[r2SCAN+rVV10] pristine (100) surface of TiN, reaction Mo(CO)6 → Mo(CO)5* + CO* at a full inhibitor layer of ethanol (bound by EtOH → C2H5O* + ½ H2; 6.7 per nm²), less one molecule per cell,, surface cell area 1.78 nm²: Bader charge of the reacting Ti atom at the transition state = 1.87 e, Bader charge of the reacting Mo atom at the transition state = 1.42 e, Bader charge of the reacting C atom at the transition state = 0.68 e